CuInGa4Se8 [P-42m], neutral interstitial Ga, supercell of 28 atoms by DFT-HSE06 -> computed max. energy gap near EF 1.373 eV, computed electronic gap between occupied and empty levels 0.000 eV